First-principles data

Calculations on a neutral Ag vacancy in AgCuO2 (P63/mmc) (32-atom cell) with HSE06 yield a near-Fermi-level density of states (DOS, window half-width ≈ 0.4 eV) of 0.106 states/eV per atom, a spin polarization P close to the Fermi level of 82.73 %, a net spin magnetisation per cell of 15 Bohr magnetons and a largest local spin magnetic moment μ$_{spin}$ of 1.059 Bohr magnetons. Calculations on Rh substituting for Ir in W2Ir3Co3 (P-6m2) (16.7% Rh) with r2SCAN yield a near-Fermi-level density of states (DOS, window half-width ≈ 0.4 eV) of 0.542 states/eV per atom, a spin polarization P close to the Fermi level of -5.71 %, a net spin magnetisation per cell of 6.496 Bohr magnetons and a largest local spin magnetic moment μ$_{spin}$ of 1.305 Bohr magnetons. Calculations on Al$_5$CoTaTi$_3$ (P4mm) with r2SCAN+SOC yield a near-Fermi-level density of states (DOS, window half-width ≈ 0.4 eV) of 0.655 states/eV per atom. Calculations on Rh$_6$NbHf (P$\bar{6}$m2) with LDA yield a near-Fermi-level density of states (DOS, window half-width ≈ 0.4 eV) of 0.849 states/eV per atom. Calculations on an As$_{\mathrm{Rh}}$ center in Rh$_3$Cr (Pm$\bar{3}$m) (1 in 24) with PBEsol yield a near-Fermi-level density of states (DOS, window half-width ≈ 0.4 eV) of 0.954 states/eV per atom, a spin polarization P close to the Fermi level of 37.97 %, a net spin magnetisation per cell of 10.33 Bohr magnetons and a largest local spin magnetic moment μ$_{spin}$ of 1.938 Bohr magnetons. With r2SCAN+SOC, we obtain for a neutral Y vacancy (next to 2 Pt and 14 Zn) in Y3Pt2Zn9 (C2/m) (28-atom cell) a near-Fermi-level density of states (DOS, window half-width ≈ 0.4 eV) of 0.432 states/eV per atom. Calculations on a N$_{\mathrm{Ge}}$ center (site 3 of 6) in Sn$_3$Ge$_3$Si (Cm) (16.7% N) with optB88-vdW yield a near-Fermi-level density of states (DOS, window half-width ≈ 0.4 eV) of 0.214 states/eV per atom. Calculations on Cu$_3$SrO$_4$ (Pm$\bar{3}$n) with vdW-DF-cx yield a near-Fermi-level density of states (DOS, window half-width ≈ 0.4 eV) of 0.424 states/eV per atom. With LDA+U, we obtain for a B$_{\mathrm{i}}^{0}$ center in NiPt$_7$ (Fm$\bar{3}$m) (32-atom cell) (remark: doubtful: the cells may be in different spin or electronic states, so their differences needn't come from the stated change) a near-Fermi-level density of states (DOS, window half-width ≈ 0.4 eV) of 0.999 states/eV per atom, a spin polarization P close to the Fermi level of -7.36 %, a net spin magnetisation per cell of 5.288 Bohr magnetons and a largest local spin magnetic moment μ$_{spin}$ of 1.326 Bohr magnetons. Calculations on Mo$_3$N$_2$ (R$\bar{3}$m) with LDA yield a near-Fermi-level density of states (DOS, window half-width ≈ 0.4 eV) of 0.540 states/eV per atom. With r2SCAN-L, we obtain for a W$_{\mathrm{Rh}}^{0}$ center (next to 12 Rh) in Rh$_7$W (Fm$\bar{3}$m) (32-atom cell) a near-Fermi-level density of states (DOS, window half-width ≈ 0.4 eV) of 1.067 states/eV per atom. Calculations on a C$_{\mathrm{N}}^{0}$ center in Nb$_3$CN$_2$ (Immm) (30-atom cell) with PBEsol yield a near-Fermi-level density of states (DOS, window half-width ≈ 0.4 eV) of 0.400 states/eV per atom. Calculations on La4Ir3Ga (Pmm2) with HSE06 yield a near-Fermi-level density of states (DOS, window half-width ≈ 0.4 eV) of 0.493 states/eV per atom. With HSE06, we obtain for CoYSi (P4/nmm) a near-Fermi-level density of states (DOS, window half-width ≈ 0.4 eV) of 0.389 states/eV per atom. With r2SCAN, we obtain for a Vac$_{\mathrm{Fe}}^{0}$ center (next to 8 Fe) in NiPt$_2$Co$_2$Fe$_{11}$ (Pmm2) (32-atom cell) a near-Fermi-level density of states (DOS, window half-width ≈ 0.4 eV) of 0.643 states/eV per atom, a spin polarization P close to the Fermi level of -57.21 %, a net spin magnetisation per cell of 73.77 Bohr magnetons and a largest local spin magnetic moment μ$_{spin}$ of 3.208 Bohr magnetons. With v2-sregTM, we obtain for a Sr$_{\mathrm{Nb}}$ center in A15 IrNb$_3$ (1 in 24) a near-Fermi-level density of states (DOS, window half-width ≈ 0.4 eV) of 0.738 states/eV per atom. Calculations on ScYSe$_2$ (P4/mmm) with r2SCAN yield a near-Fermi-level density of states (DOS, window half-width ≈ 0.4 eV) of 0.602 states/eV per atom. With PBEsol, we obtain for a Fe$_{\mathrm{Co}}$ center (site 4 of 4) in CuCo$_7$ (R$\bar{3}$m) (14.3% Fe) a near-Fermi-level density of states (DOS, window half-width ≈ 0.4 eV) of 1.069 states/eV per atom, a spin polarization P close to the Fermi level of -52.64 %, a net spin magnetisation per cell of 11.84 Bohr magnetons and a largest local spin magnetic moment μ$_{spin}$ of 2.227 Bohr magnetons. Calculations on a Ca$_{\mathrm{Rh}}$ center in RhTi$_2$ (I4/mmm) (20% Ca) with r2SCAN yield a near-Fermi-level density of states (DOS, window half-width ≈ 0.4 eV) of 0.794 states/eV per atom. With vdW-DF3-opt2, we obtain for a Si$_{\mathrm{Ge}}^{0}$ center (4-fold site) in GeSiC$_3$ (Cm) (30-atom cell) a near-Fermi-level density of states (DOS, window half-width ≈ 0.4 eV) of 0.123 states/eV per atom. With r2SCAN+rVV10, we obtain for a neutral Al-on-La antisite in LaAl3Ge2 (P63/mmc) (48-atom cell) a near-Fermi-level density of states (DOS, window half-width ≈ 0.4 eV) of 0.390 states/eV per atom. With HSE06, we obtain for Sn$_2$Rh$_2$Sr (P4/nmm) a near-Fermi-level density of states (DOS, window half-width ≈ 0.4 eV) of 0.444 states/eV per atom. Calculations on a neutral Ru-on-Y antisite (next to 6 Rh and 2 Ru) in Y6RuRh5 (Cmmm) (36-atom cell) with SG4 yield a near-Fermi-level density of states (DOS, window half-width ≈ 0.4 eV) of 0.610 states/eV per atom. With r2SCAN+SOC, we obtain for AgPdPtMg (Pmmm) a near-Fermi-level density of states (DOS, window half-width ≈ 0.4 eV) of 0.382 states/eV per atom. Calculations on a Lu$_{\mathrm{Y}}$ center in Pd$_9$Y$_2$La (P4/mmm) (1 in 4) with OFR2 yield a near-Fermi-level density of states (DOS, window half-width ≈ 0.4 eV) of 0.530 states/eV per atom. With TM, we obtain for H substituting for N in theta-TaN (P-6m2) (1 in 18) a near-Fermi-level density of states (DOS, window half-width ≈ 0.4 eV) of 0.217 states/eV per atom. Calculations on CuAg$_7$ (I4/mmm) with PBEsol yield a near-Fermi-level density of states (DOS, window half-width ≈ 0.4 eV) of 0.280 states/eV per atom. With HSEsol, we obtain for a Mo$_{\mathrm{Ni}}^{0}$ center in NiRu$_2$Mo (P4/mmm) (32-atom cell) a near-Fermi-level density of states (DOS, window half-width ≈ 0.4 eV) of 0.508 states/eV per atom. With LDA, we obtain for GaNi$_5$As (P4/mmm) a near-Fermi-level density of states (DOS, window half-width ≈ 0.4 eV) of 0.446 states/eV per atom. With r2SCAN, we obtain for BiAu$_4$Pd$_3$ (I4/mmm) a near-Fermi-level density of states (DOS, window half-width ≈ 0.4 eV) of 0.411 states/eV per atom. With PBEsol, we obtain for Cu$_3$SeSCl$_2$ (C2) a near-Fermi-level density of states (DOS, window half-width ≈ 0.4 eV) of 0.823 states/eV per atom and a mixing enthalpy with respect to I213 Cu$_3$Se$_2$Cl$_2$ and I213 Cu$_3$S$_2$Cl$_2$ of -0.637 meV atom⁻¹. Calculations on Ca3Nb3Ir6Al2Zn (F222) with r2SCAN yield a near-Fermi-level density of states (DOS, window half-width ≈ 0.4 eV) of 0.635 states/eV per atom and a mixing enthalpy with respect to I$\bar{4}$m2 CaNbIr$_2$Al and I$\bar{4}$m2 CaNbIr$_2$Zn of -5.521 meV atom⁻¹.